Calculated properties

DFT-HSE06 predicts that Ge2Bi3SbSe8 (space group #6) (remark: doubtful: it includes the strain energy of another functional's geometry) has a mixing energy relative to GeBi2Se4 and GeSb2Se4 in the R3m structure of 0.746 meV per atom.

DFT-r2SCAN gives the (10-11) surface of Hf4C3 (space group R-3m) (11.3 Å film) an electronic density of states near the Fermi level (within about 0.2 eV) of 0.612 states/eV per atom.